Task: estimate the MS-B86bl result for a freestanding sheet of MnC2O6 (space group R-3) (1 layer).
Answer: magnetization M 0.33 Bohr magnetons per atom

Task: estimate the vdW-DF2 result for an O-for-F substitution (OF) in SrHF (space group P4/nmm) (1 in 8) (remark: doubtful: the moment doesn't fit the electron count, so bands are partly filled on this k-mesh).
Answer: cell spin magnetic moment 0.531 Bohr magnetons and maximum site-projected spin moment 0.144 Bohr magnetons

Q: What does HSE06 give for a (100) film of Sc2Au2Zn3 (about 9 Å thick (on the ordered crystal's own axes), with Ag for the outermost Au)?
A: The calculated E_g is 0.00 eV.

Task: estimate the optPBE-vdW result for the La2OSe2 (1 1 0) surface (space group Cmc21) (12.0 Å film) (remark: doubtful: it includes the strain energy of another functional's geometry).
Answer: surface energy σ 1.01 J/m²

Task: estimate the BLYP result for a neutral interstitial F atom (F(i)) in ordered Mg0.5Zn0.5O (space group P2/m) (32-atom cell).
Answer: calculated ε(lowest unoccupied) − ε(highest occupied) 0.000 eV

Q: What does HISS give for Sc2Rh4Zn2B (space group I4/mmm)?
A: The volume is 14.1 Å³ per atom.

Q: What does PBEsol give for a Cs-for-Ba substitution (CsBa) in cubic BaFeO3 (space group Pm-3m) (1 in 8) (remark: doubtful)?
A: The average DOS within approximately ±0.4 eV of the Fermi level is 0.278 states/eV per atom and the spin polarization P close to the Fermi level is -10.14 %.

Q: What does PBEsol give for ordered Fe3Si0.25Ge0.75 (space group Pm-3m)?
A: The average DOS within approximately ±0.4 eV of the Fermi level is 0.900 states/eV per atom, the spin polarization P close to the Fermi level is 3.81 %, the maximum site-projected spin moment is 2.586 Bohr magnetons, the spin-orbit-induced magnetic anisotropy energy (positive for an easy axis) is 0.000 meV/atom, the magnetocrystalline anisotropy energy density (positive for an easy axis) is 0.000 MJ/m³ and the element-resolved orbital moment for the most magnetic element is 0.030 Bohr magnetons.

Q: What does r2SCAN give for a neutral As-on-P antisite in B4PAsSb2 (space group I-42m) (40-atom cell, from the pure elements)?
A: The formation enthalpy is 0.56 eV.

Q: What does HSE06 give for neutral interstitial Ga (Ga(i)) in Ba4Ga2O (space group P21/m) (28-atom cell, from the pure elements) (remark: doubtful: it includes the strain energy of another functional's geometry)?
A: The formation enthalpy is -0.95 eV.

Task: estimate the PET-OMat-S (machine-learned potential) result for Fe2Pd6CuAg (space group Cm).
Answer: Debye characteristic temperature from elastic data 266.2 K

Task: estimate the r2SCAN result for a neutral vacant Se site (VSe) (site 4 of 5) in ordered Cd0.4Zn0.6Se (space group R3m) (40-atom cell).
Answer: calculated widest gap in the density of states around E_F 1.546 eV and calculated ε(lowest unoccupied) − ε(highest occupied) 1.546 eV

Task: estimate the GAM result for the Ti2Si (10-10) surface (space group P-62m) (17.7 Å film).
Answer: WF 3.79 eV

Q: What does LDA give for Mg substituting for In (site 4 of 6) in In6GaPAs6 (space group Imm2) (1 in 12) (remark: doubtful: it includes the strain energy of another functional's geometry)?
A: The substitution energy is 0.18 eV.

Task: estimate the HISS+SOC result for the Cd2HgO3 (11-20) surface (space group R-3m) (6.8 Å film) (remark: doubtful: it includes the strain energy of another functional's geometry).
Answer: surface energy σ 0.61 J/m²

Task: estimate the HSE06 result for Sr2PbB3P3O15 (space group C2).
Answer: calculated E_g 6.68 eV

Task: estimate the r²SCAN+rVV10+SOC result for a Sc-for-Hf substitution (ScHf) (13-fold site) in Hf5Te4 (space group I4/m) (1 in 15).
Answer: average DOS within approximately ±0.4 eV of the Fermi level 0.586 states/eV per atom

Q: What does MS1 give for the Sr3Ga2O6 (1 0 1) surface (space group I4/mmm) (11.3 Å film)?
A: The calculated minimum direct band gap is 2.388 eV.

Task: estimate the r²SCAN+SOC result for a Bi-for-Te substitution (Bi(Te)) (site 1 of 3) in a sheet of V2Te3 (8.33% Bi) (remark: doubtful).
Answer: WF 4.57 eV

Q: What does r2SCAN give for CdAlBiTe (space group Cm)?
A: The cell length a is 7.875 Å, the cell length b is 4.546 Å, the unit-cell edge length c is 7.948 Å, the ρ_calc is 5.886 g/cm³, the nearest-neighbor distance averaged over all atoms is 2.735 Å and the average distance from Al to its 4 nearest neighbors is 2.739 Å.

Task: estimate the rev-vdW-DF2 result for ordered Mg0.375Cd0.125Zn0.5O (space group C2).
Answer: calculated widest gap in the density of states around E_F 1.562 eV and calculated ε(lowest unoccupied) − ε(highest occupied) 1.562 eV

Q: What does rev-vdW-DF2 give for the ordered Ba0.5Sr0.25Ca0.25 (11-20) surface (space group R3m) (4.2 Å film) (remark: doubtful: the cells may differ in a second way, such as a distortion that only some of them made, so their differences needn't come from the stated change)?
A: The average DOS within approximately ±0.2 eV of the Fermi level is 1.619 states/eV per atom.

Q: What does HSE06+D3(BJ) give for a freestanding sheet of BiInSb2Te6 (space group Pm) (2 layers)?
A: The calculated E_g is 0.46 eV.

Q: What does r2SCAN give for a Sr-for-Ca substitution (SrCa) in CaPd3Au2 (space group P6/mmm) (1 in 6)?
A: The substitution energy is -0.21 eV.